Compound & Symmetry & Theory & Remark & Result \\
\hline
Sn$_2$Ir$_2$RhMgY$_3$ & #38 & r²SCAN & metallic, and in good metals electrons carry most of the heat & B/G ratio 3.28; longitudinal wave velocity 4.19 km s⁻¹; S-wave velocity V$_S$ 1.95 km s⁻¹; average sound velocity 2.20 km s⁻¹; Debye temperature θ$_D$ 237 K; κ$_{ph}$,min 0.59 W/(m K) \\
SrMg2In6 & Immm & r²SCAN & - & elastic stiffness constant C$_{44}$ 10.8 GPa; elastic stiffness constant C$_{55}$ 13.5 GPa; elastic stiffness constant C$_{66}$ 20.8 GPa \\
C5H9FN2O3 & P212121 & r2SCAN+rVV10 & - & a-axis electron effective mass 1.3 m_e; m$_e$*[001] 3.0 m_e; electron effective mass along [010] 7.7 m_e \\
Hf4NbZn5 & P4/mmm & r²SCAN & - & average Bader volume of Hf 16.5 Å^3; average Bader volume of Nb 17.2 Å^3; average Bader volume of Zn 18.0 Å^3 \\
RuMnSe$_2$ & #115 & HSE & - & computed E$_{gap}$ 0.0 eV \\
CuAg$_2$F$_4$ & #139 & r2SCAN+U & - & average QTAIM charge of Ag 0.80 e; average QTAIM charge of Cu 1.43 e; average QTAIM charge of F -0.76 e \\
Li$_2$KCsTe$_2$ & #99 & HSE & - & computed E$_{gap}$ 3.0 eV \\
NbNaKBr$_6$ & #163 & r2SCAN+rVV10 & - & average volume per atom 33 Å^3/atom \\
Rh$_2$Y$_3$ & #140 & r²SCAN & - & average volume per atom 23 Å^3/atom \\
C$_{12}$H$_{12}$N$_2$ & #2 & r2SCAN+rVV10 shifted to the HSE06 gap & - & refractive index at 589 nm nearly normal to the ac plane 1.66; index of refraction at 589 nm along a principal axis tilted 30° from a 1.81; n(589 nm) at 30° from c 2.04 \\
Ga$_4$Zn$_2$Sr$_3$ & #187 & r²SCAN & - & CIE 1976 lightness 77; redness (a*) -4; b* (CIELAB color) 16; colour coordinate C* (CIELAB) 17 \\
AgRuBrCl6 & P1 & r2SCAN+rVV10 & - & energy above the hull (EAH) 62 meV per atom; E$_{coh}$ 2.71 eV per atom; ρ$_{calc}$ 3.31 g cm⁻³ \\
TiCoIrGa & F-43m & r²SCAN & - & Co-projected spin moment magnitude from a calculation with spin-orbit coupling 1.48 μ_B \\
V2Ir9Pt & P4/mmm & r²SCAN & - & N(E$_F$) with SOC 0.79 per eV per atom; spin-orbit-corrected cohesive energy E$_{coh}$ 6.33 eV per atom \\
Zr$_2$HfSc$_5$ & #55 & r²SCAN & - & volume-normalized absorption cross section of a small nanosphere in water (400–700 nm) 20 μm²/μm³; volume-normalized absorption cross section of a small nanosphere in water (700–1350 nm) 5.7 μm²/μm³ \\
ZnLi$_2$GeS$_4$ & #7 & r²SCAN & - & elastic stiffness constant C$_{46}$ -0.4 GPa \\